Calculated properties

* α-cristobalite SiO2(101) with 4.9 single silanols per nm², band of the O-H stretch of weakly hydrogen-bonded OH bonded to Si (the lower in wavenumber of 2 such; one mode per cell) at the reacting site before the step O-SiMe3* + AlMe2(OiPr) → O-AlMe(OiPr)* + SiMe4 (earlier: SiMe3(NMe2) binds at O-H and loses NMe2 as HNMe2), 1.6 nm² cell: PBEsol (remark: not checked against measurements) per-cell infrared absorption intensity for light polarized normal to the surface 16 km/mol